With r²SCAN, we obtain for Hf2AsPS2 [Imm2] a formation energy per atom of -1.4 eV per atom.
With r²SCAN, we obtain for PrGdCu2O2Se2 [P4mm] a formation energy per atom of -2.1 eV per atom.